Computed values

Q: What does HSE06 ΔSCF on r2SCAN+rVV10 geometries give for a surface Hf atom (bonded to 6 O and H; 1.4 Å below the adsorbate-free surface's top heavy atom) beside intact adsorbed SiH3(NiPr2) on bare, unpassivated (-111) surface of the monoclinic polymorph of HfO2 (coverage 0.76 per nm²) (remark: its lab check passed, but had no case like this; its calibration, in a metal, may not carry over; at best metastable, as a reacted form is lower; less sure for a transition metal in a compound)?
A: The core-level Hf 4f7/2 binding energy (from the vacuum level of the adsorbate-free surface, calibrated to one measured line) is 21.55 eV.